DFT results

crystal & case & functional & remark & segregation energy relative to the equivalent site in bulk RuAl (negative if bound), most stable site [eV] \\
\hline
Σ3 (111)[1-10] symmetric tilt grain boundary of CsCl-structured RuAl with substitutional Cu on Ru sites & boundary loaded with 1.62 solute atoms per nm² & r2SCAN meta-GGA & not checked against measurements; the solute's site lies off the boundary plane & 0.17 \\